Task: estimate the HSE result for the (0001) facet of α-quartz GeO2 (#154) (t_film = 5.8 Å).
Answer: computed energy band gap 3.47 eV
As measured, bulk GeO2 (hexagonal, quartz type, P3121) has a band gap of 6.6 eV.